Computed values

## Mg2Ir3Zn3 [Amm2]
PBEsol results
bulk modulus B: 158 GPa

## strontium zirconium bismuth oxide (SrZrBi2O8) [C2/m, #12]
HSE06 results
bulk modulus B: 148 GPa

## In2Al2PBi3 [R3m]
PET-OMAD-S (machine-learned potential) results
bulk modulus B: 42 GPa

## Mg2Y2CuAu3 [I4mm]
PBEsol results
bulk modulus B: 85 GPa

## Pb3CGe2 [I-4m2]
HSE06 results
bulk modulus B: 53 GPa

## LiSr2CuO4 [P4/mmm]
HSE03+SOC results
bulk modulus B: 100 GPa

## Sn3Pb3S2Se4 [P-3m1, #164]
PBEsol results
bulk modulus B: 57 GPa

## SrPt2As2 [I4/mmm]
PBEsol results
bulk modulus B: 111 GPa

## Rb2HfF4Cl2 [C2/m]
PBEsol results
bulk modulus B: 16 GPa

## palladium silver boride (Pd6Ag2B) [Fm-3m, #225]
PET-MAD-S 1.6 (machine-learned potential) results
bulk modulus B: 141 GPa

## Y2Si3 [Imm2]
MACE-MPA-0 (machine-learned potential) results
bulk modulus B: 77 GPa

## titanium nitride (TiN)
LDA results
bulk modulus B: 321 GPa
experimental value: bulk modulus 288 GPa (rock salt (B1))